DFT results

Q: What does DFT (r2SCAN) give for Zr2FeCo3 (space group R-3m)?
A: The main component V_zz of the EFG tensor at Zr is 1.12 ×10²¹ V/m², the Zr quadrupolar asymmetry parameter η_Q is 0.00, the abs(C_Q) for Zr is 4.78 MHz, the highest nuclear quadrupole resonance frequency of zirconium is 1.43 MHz, the main component V_zz of the EFG tensor at Fe is -1.30 ×10²¹ V/m² and the Fe quadrupolar asymmetry parameter η_Q is 0.00.